Computed values

Compound; System; Method; Remark; E_seg,min (from a substitutional site in bulk TiSi2, negative if bound) [eV]
P replacing Ti at the (131) twin boundary in C54-phase TiSi2; 0.73 nm² of boundary area per solute atom, cell axes in order of increasing length a, b, c; r2SCAN; not checked against measurements; -1.15